First-principles data

With RPBE//rev-vdW-DF2, we obtain for the RhCl(PF₃) adsorbate on Rh(211) (remark: the same calculation in rev-vdW-DF2 missed its lab check; some starts fell apart, so it may be short-lived) a reaction energy of formation from solid rhodium and the gases HCl, HF, PH₃ and H₂ of -2.85 eV.

With optB88-vdW//rev-vdW-DF2, we obtain for H atom adsorbed on Mo(110) at a N precoverage of 8.0 nm⁻² (supercell area of 1.12 nm²) (remark: the same calculation in rev-vdW-DF2 missed its lab check on clean surfaces) a formation energy w.r.t. H₂ gas of -0.26 eV and a shift in adsorption energy vs. the clean surface (positive if weaker) of 0.41 eV.

Calculations on CH2C(O)CHC(CH2)O adsorbed on Ru(10-11) with optB88-vdW//rev-vdW-DF2 (remark: the same calculation in rev-vdW-DF2 missed its lab check) yield a formation energy relative to CH₄(g), H₂O(g) and H₂(g) of 3.22 eV.

Calculations on N on O's site in amorphous InGaZnO4 (at an O site originally bonded to Ga at 1.82 Å, In at 2.10 Å, In at 2.11 Å, Fermi level at the conduction band minimum, against ½N2 and ½O2) with HSE06 (relaxed in HSE06) (remark: a learned potential made the glass; not checked against measurements, and a related check on crystals missed; one site in one model) yield a formation energy in charge state +1 of 5.89 eV, a formation energy in charge state 0 of 4.50 eV and a formation energy in charge state -1 of 4.30 eV.

Calculations on IrCl adsorbed on Ir(111) precovered with 9.7 O per nm² (1.03 nm² cell) with rev-vdW-DF2 (remark: this method missed its lab check on clean surfaces; the layer rearranges into a higher form than its reference, and a lower one may exist; the search may have missed a lower arrangement of the layer) yield a ΔEf (vs. Ir(s), HCl(g), H₂(g)) of 0.33 eV and a shift in adsorption energy vs. the clean surface (positive if weaker) of 0.31 eV.

With r2SCAN+rVV10//rev-vdW-DF2, we obtain for cyclo[CH(Si)CHCHCHCH] on Si-terminated tetragonal MoSi₂(112) (remark: the same calculation in rev-vdW-DF2 missed its lab check) a formation energy relative to SiH₄(g), CH₄(g) and H₂(g) of 5.60 eV.